{"formula": "intermetallic CoBe2", "sg": "Fd-3m, no. 227", "xc": "DFT-r2SCAN", "max. atomic moment [μ_B]": 1.62, "J_s [T]": 0.70, "magnitude of the spin polarization at the Fermi level [%]": 60, "energetic preference for ferromagnetism over the lowest-lying alternative ordering [meV per magnetic atom]": 11}
{"formula": "plutonium iridium boride (PuIr3B2)", "sg": "P6/mmm, no. 191", "xc": "DFT-r2SCAN", "max. atomic moment [μ_B]": 4.93, "J_s [T]": 0.00, "magnitude of the spin polarization at the Fermi level [%]": 0.00, "energetic preference for ferromagnetism over the lowest-lying alternative ordering [meV per magnetic atom]": -9}
{"formula": "Fe2Pd", "sg": "Fd-3m", "xc": "DFT-r2SCAN", "max. atomic moment [μ_B]": 2.91, "J_s [T]": 1.77, "magnitude of the spin polarization at the Fermi level [%]": 53, "energetic preference for ferromagnetism over the lowest-lying alternative ordering [meV per magnetic atom]": 184}
{"formula": "intermetallic ScTi2W", "sg": "Fm-3m, no. 225", "xc": "DFT-r2SCAN", "max. atomic moment [μ_B]": 0.84, "J_s [T]": 0.00, "magnitude of the spin polarization at the Fermi level [%]": 0.00, "energetic preference for ferromagnetism over the lowest-lying alternative ordering [meV per magnetic atom]": -20}
{"formula": "Rb2Mn3Te4", "sg": "Ibam", "xc": "DFT-r2SCAN", "max. atomic moment [μ_B]": 4.33, "J_s [T]": 0.00, "energetic preference for ferromagnetism over the lowest-lying alternative ordering [meV per magnetic atom]": -205}
{"formula": "BaMnGaF7", "sg": "C2/c", "xc": "r²SCAN+U", "max. atomic moment [μ_B]": 4.24, "J_s [T]": 0.00, "energetic preference for ferromagnetism over the lowest-lying alternative ordering [meV per magnetic atom]": -6}
{"formula": "iron gallium silicide (Fe5Ga2Si)", "sg": "P4/mmm, no. 123", "xc": "DFT-r2SCAN", "max. atomic moment [μ_B]": 2.84, "J_s [T]": 1.40, "magnitude of the spin polarization at the Fermi level [%]": 50, "energetic preference for ferromagnetism over the lowest-lying alternative ordering [meV per magnetic atom]": 20}
{"formula": "bismuth iron oxide (Bi3FeO7)", "sg": "Imma, no. 74", "xc": "DFT-r2SCAN", "max. atomic moment [μ_B]": 3.64, "J_s [T]": 0.00, "magnitude of the spin polarization at the Fermi level [%]": 0.00, "energetic preference for ferromagnetism over the lowest-lying alternative ordering [meV per magnetic atom]": -49.1}
{"formula": "CaCu5-type Fe5Y", "xc": "DFT-r2SCAN", "max. atomic moment [μ_B]": 2.77, "J_s [T]": 1.58, "magnitude of the spin polarization at the Fermi level [%]": 65, "energetic preference for ferromagnetism over the lowest-lying alternative ordering [meV per magnetic atom]": 163}
{"formula": "intermetallic Co3Ni13", "sg": "Amm2, no. 38", "xc": "r²SCAN+rVV10", "max. atomic moment [μ_B]": 2.03, "J_s [T]": 1.05, "magnitude of the spin polarization at the Fermi level [%]": 79, "energetic preference for ferromagnetism over the lowest-lying alternative ordering [meV per magnetic atom]": 60}
{"formula": "iron aluminum fluoride (FeAlF5)", "sg": "Immm, no. 71", "xc": "r²SCAN+U", "max. atomic moment [μ_B]": 3.42, "J_s [T]": 0.00, "energetic preference for ferromagnetism over the lowest-lying alternative ordering [meV per magnetic atom]": -1}
{"formula": "intermetallic CePt2Au3", "sg": "Imm2, no. 44", "xc": "DFT-r2SCAN", "remark": "the magnetic order is undecided", "max. atomic moment [μ_B]": 0.91, "J_s [T]": 0.00, "magnitude of the spin polarization at the Fermi level [%]": 0.00}
{"formula": "Ba3Sn2", "sg": "P4/mbm", "xc": "r²SCAN+rVV10", "remark": "the magnetic order is undecided", "max. atomic moment [μ_B]": 0.08, "J_s [T]": 0.02, "magnitude of the spin polarization at the Fermi level [%]": 28}
{"formula": "intermetallic Ni14GaSn", "sg": "P4/mmm, no. 123", "xc": "DFT-r2SCAN", "remark": "the magnetic order is undecided", "max. atomic moment [μ_B]": 0.95, "J_s [T]": 0.53, "magnitude of the spin polarization at the Fermi level [%]": 73, "energetic preference for ferromagnetism over the lowest-lying alternative ordering [meV per magnetic atom]": 2}
{"formula": "erbium iron germanide (Er3Fe4Ge4)", "sg": "Immm, no. 71", "xc": "DFT-r2SCAN", "remark": "4f moments left out", "max. atomic moment [μ_B]": 2.63, "J_s [T]": 0.00, "magnitude of the spin polarization at the Fermi level [%]": 0.00, "energetic preference for ferromagnetism over the lowest-lying alternative ordering [meV per magnetic atom]": -79}
{"formula": "Mn3Ag", "sg": "Pm-3m", "xc": "DFT-r2SCAN", "max. atomic moment [μ_B]": 4.03, "J_s [T]": 0.00, "magnitude of the spin polarization at the Fermi level [%]": 0.00, "energetic preference for ferromagnetism over the lowest-lying alternative ordering [meV per magnetic atom]": -110}